Calculated properties

| crystal | space group | system | theory | remark | result |
|---|---|---|---|---|---|
| Pt1 Ti4 | #166 | - | r2SCAN+SOC | - | density of states N(E) averaged over approximately E_F ± 0.2 eV 1.247 states/eV per atom |
| Ge1 Zr2 | #140 | - | TM | - | density of states N(E) averaged over approximately E_F ± 0.2 eV 0.483 states/eV per atom |
| NaLaLiInCl6 | R3 | - | DFT-PBEsol | - | atomic volume 27.5 A^3/atom |
| IrPdCuGa | F-43m | +2% biaxial strain in the (001) plane, other dimensions held | PET-MAD-S 1.6 (machine-learned potential) | without LO-TO splitting | top zone-centre optical mode 200 cm-1 |
| Li2 Mg1 Se3 Sn1 Te1 | #8 | - | DFT-HSE06 | - | ΔE_f -0.99 eV atom⁻¹ |
| Ni2 Si3 Ta1 | #115 | - | DFT-HSE06 | without LO-TO splitting | top zone-centre optical mode 375 cm-1 |
| Hf1 P2 V3 | #107 | under biaxial strain of +0.75% in the (110) plane | DFT-PBEsol | - | density of states N(E) averaged over approximately E_F ± 0.2 eV 0.816 states/eV per atom; strain energy 2.278 meV/atom; average in-plane normal stress (+ tensile, − compressive) 3.451 GPa |
| Al4 As3 In1 P2 | #44 | - | WC | - | electron effective mass 0.38 m0 |
| platinum (Pt) | #63 | - | DFT-PBEsol | without LO-TO splitting | top zone-centre optical mode 181 cm-1 |
| C4 Si1 Ti2 V1 | #156 | -0.5% [11-20] uniaxial strain | DFT-PBEsol | without LO-TO splitting | top zone-centre optical mode 777 cm-1 |
| KNaTeBr4Cl2 | C2 | - | DFT-HSE06 | - | lowest optical-branch frequency at the BZ center (negative for an imaginary mode) 20.85 cm-1 |
| Ni2 W1 | #71 | - | SevenNet-0 (machine-learned potential) | - | lowest optical-branch frequency at the BZ center (negative for an imaginary mode) 138.0 cm-1 |